First-principles data

[PBE] LaTaO4 in P2/c: mean distance d_avg of the 8 nearest atoms from the La site = 2.528 Å